{"formula": "NbTiReWS8", "sg": "Pmm2", "xc": "LDA", "formation energy from the elements [eV/atom]": -1.01}
{"formula": "Mg4PbSi", "sg": "R3m, No. 160", "xc": "vdW-DF-cx", "average volume per atom [Å³ per atom]": 24.0}
{"formula": "ScLaBiFeO6", "sg": "R3, No. 146", "case": "(0001) plane strained biaxially by +1.6%", "xc": "SevenNet-l3i5+D3(BJ) (machine-learned potential)", "strain energy [meV/atom]": 5.499, "mean biaxial stress (tension positive) [GPa]": 4.346}
{"formula": "hexagonal BaCl2", "case": "uniaxial [11-20] strain of -1.5%", "xc": "LAK", "m_h* (harmonic average over directions) [m_e]": 1.264}
{"formula": "In2GaAlSb4", "sg": "Pm, No. 6", "case": "(100) plane strained biaxially by -0.8%", "xc": "HSE06@PBE", "theoretical E_g^dir [eV]": 0.779}
{"formula": "cubic Li3Bi", "sg": "Fm-3m, No. 225", "case": "uniaxial [111] strain of -1.5%", "xc": "LDA (VWN)", "electron effective mass [m_e]": 0.36}
{"formula": "Mg2ZnP2", "sg": "I4/mmm, No. 139", "xc": "PBEsol", "ρ [g cm⁻³]": 2.820, "mean nearest-neighbour distance [Å]": 2.368, "a-axis lattice constant [Å]": 3.763, "unit-cell parameter c [Å]": 14.63, "average distance from the P site to its first coordination shell [Å]": 2.191}
{"formula": "RuRh", "sg": "R-3m, No. 166", "case": "(11-20) plane strained biaxially by -0.75%", "xc": "PBE", "average v_F [10⁵ m/s]": 5.968, "strain energy [meV/atom]": 3.209, "mean biaxial stress (tension positive) [GPa]": -4.810}
{"formula": "GaAlCO", "sg": "P3m1, No. 156", "xc": "RPBE", "remark": "doubtful: the average over energy may be far from the value at the Fermi level itself, and can even change the other way", "electronic DOS in a window of about ±0.2 eV centered on the Fermi energy [states/eV per atom]": 0.122}
{"formula": "NiO", "sg": "R-3m, No. 166", "case": "uniaxial [11-20] strain of -1%", "xc": "PBEsol", "magnetic moment [μB per atom]": 0.00}
{"formula": "NbS2Cl2", "sg": "C2/m, No. 12", "xc": "r²SCAN", "m_h* (harmonic average over directions) [m_e]": 2.115}
{"formula": "h-MgO", "case": "uniaxial [0001] strain of +1.5%", "xc": "PBE", "average lateral strain [%]": -0.370}